Simulation summary

AsO2(HPO4)(OH)²⁻ (aq), tetrahedral, singlet, ligand bound by 1 phosphoryl O, protonated at phosphoryl O; ligand, in any protonation state: phosphate by B3LYP-D4/C-PCM with no outer waters -> harmonic wavenumber of the highest-frequency mode 3347 cm⁻¹
aqueous [Zr(C2H3O2)2(H2O)4]²⁺, dodecahedral, singlet, ligand bound by 4 carboxyl O; ligand, in any protonation state: acetate by B3LYP-D4/C-PCM with no outer waters -> harmonic wavenumber of the highest-frequency mode 3811 cm⁻¹
[Mo(C5H7O2)(H2O)4]²⁺(aq), octahedral, quartet, ligand bound by 2 carbonyl O; ligand, in any protonation state: acetylacetonate by B3LYP-D4/C-PCM with no outer waters -> harmonic wavenumber of the highest-frequency mode 3800 cm⁻¹
[Ru(C2H8N2)(OH)(H2O)3]⁺(aq), octahedral, singlet, ligand bound by 2 amine N; ligand, in any protonation state: ethylenediamine by B3LYP-D4/C-PCM with no outer waters -> harmonic wavenumber of the highest-frequency mode 3823 cm⁻¹
aqueous [Te(C2HO4)(OH)3], seesaw, singlet, ligand bound by 1 carboxyl O, protonated at carboxyl O; ligand, in any protonation state: oxalate by B3LYP-D4/C-PCM with no outer waters -> harmonic wavenumber of the highest-frequency mode 3715 cm⁻¹
neutral complex [Y(C2O4)(OH)(H2O)5] in water, dodecahedral, singlet, ligand bound by 2 carboxyl O; ligand, in any protonation state: oxalate by B3LYP-D4/C-PCM with no outer waters -> harmonic wavenumber of the highest-frequency mode 3840 cm⁻¹
aqueous [Co(C2HO4)(H2O)5]²⁺, octahedral, singlet, ligand bound by 1 carboxyl O, protonated at carboxyl O; ligand, in any protonation state: oxalate by B3LYP-D4/C-PCM with no outer waters -> harmonic wavenumber of the highest-frequency mode 3760 cm⁻¹
neutral complex [TiCl2(OH)(H2O)3] in water, doublet state, octahedral geometry by B3LYP-D4/C-PCM with no outer waters -> harmonic wavenumber of the highest-frequency mode 3824 cm⁻¹
[WO2(C6H5O3)(OH)2]⁻ anion in water, distorted octahedral, singlet, ligand bound by 1 carbonyl O and 1 phenolic O; ligand, in any protonation state: maltolate by B3LYP-D4/C-PCM with no outer waters -> harmonic wavenumber of the highest-frequency mode 3805 cm⁻¹
aqueous [Hg(C3H2O4)2(H2O)]²⁻, distorted seesaw, singlet, ligand bound by 3 carboxyl O; ligand, in any protonation state: malonate by B3LYP-D4/C-PCM with no outer waters -> harmonic wavenumber of the highest-frequency mode 3815 cm⁻¹
aqueous [Pb(C3H4N2)2(H2O)2]²⁺, distorted seesaw, singlet, ligand bound by 2 ring N, protonated at ring N ×2; ligand, in any protonation state: imidazole by B3LYP-D4/C-PCM with no outer waters -> harmonic wavenumber of the highest-frequency mode 3832 cm⁻¹
aqueous [Ti(H3SiO4)(H2O)5]²⁺, octahedral, doublet, ligand bound by 1 O, protonated at O ×3; ligand, in any protonation state: silicate by B3LYP-D4/C-PCM with no outer waters -> harmonic wavenumber of the highest-frequency mode 3818 cm⁻¹
[NiF(H2O)5]²⁺(aq), doublet state, octahedral geometry by B3LYP-D4/C-PCM with no outer waters -> harmonic wavenumber of the highest-frequency mode 3786 cm⁻¹
[Co(SO4)2(H2O)4]⁻ anion in water, octahedral, singlet, ligand bound by 2 sulfuryl O; ligand, in any protonation state: sulfate by B3LYP-D4/C-PCM with no outer waters -> harmonic wavenumber of the highest-frequency mode 3754 cm⁻¹
aqueous [Sn(C2H4NO2)(OH)5]²⁻, octahedral, singlet, ligand bound by 1 amine N; ligand, in any protonation state: glycinate by B3LYP-D4/C-PCM with no outer waters -> harmonic wavenumber of the highest-frequency mode 3804 cm⁻¹
[Ce(C4H4O4)(H2O)8]⁺(aq), capped square antiprismatic, doublet, ligand bound by 1 carboxyl O; ligand, in any protonation state: succinate by B3LYP-D4/C-PCM with no outer waters -> harmonic wavenumber of the highest-frequency mode 3842 cm⁻¹
[Ir(C3H4N2)(H2O)5]³⁺ dissolved in water, octahedral, singlet, ligand bound by 1 ring N, protonated at ring N; ligand, in any protonation state: pyrazole by B3LYP-D4/C-PCM with no outer waters -> harmonic wavenumber of the highest-frequency mode 3767 cm⁻¹
[Ge(C2O4)2(OH)(H2O)]⁻ anion in water, octahedral, singlet, ligand bound by 4 carboxyl O; ligand, in any protonation state: oxalate by B3LYP-D4/C-PCM with no outer waters -> harmonic wavenumber of the highest-frequency mode 3789 cm⁻¹